ordered Al0.5In0.5N in P4/mmm / LDA / calculated band gap: 1.04 eV; vs experiment: Al0.5In0.5N (alloy, wurtzite, P63mc): optical gap = 2.56 eV (film, sputtered on sapphire, degenerate n-type 10^20-10^21 cm-3, Burstein-Moss shifted)
In2GaAlO6 in P-6m2 / GW (G0W0@PBEsol) / calculated band gap: 3.52 eV
SrTaNb2O6 in Amm2, uniaxially strained by +0.8% along [001] / PBE / calculated band gap: 0.00 eV
Pd2LiBi in P4/mmm, P4/mmm order with 67% unlike pairs / PBEsol / calculated band gap: 0.00 eV
InGa2ScN4 in P3m1, +1% strain along [0001], no Poisson relaxation / r²SCAN / calculated band gap: 1.46 eV
Zn5HgS6 in P3m1 / r²SCAN / calculated band gap: 1.40 eV
ordered Al0.5In1.5O3 in R3, (10-10) biaxial strain, ε = -1% / LDA / calculated band gap: 1.45 eV
BiSbS2I2 in Pmn21, +1.5% strain along [100], no Poisson relaxation / HSE06+D3(BJ) (remark: doubtful: the step to a band edge, which was taken from another method's bands, may not hold here) / calculated band gap: 2.26 eV
Pb2TiSnO6 in Pmm2, (001) biaxial strain, ε = -1.2% / PBEsol / calculated band gap: 2.11 eV
dibismuth tritelluride, isolated sheet, strained +2% along both in-plane axes / HSE06@PBE / calculated band gap: 1.17 eV
PdCo3Ge4 in Pm / PBE / calculated band gap: 0.00 eV
cubic perovskite CaHfO3 in Pm-3m, at 1.5 GPa / GW (G0W0@PBE) / calculated band gap: 5.29 eV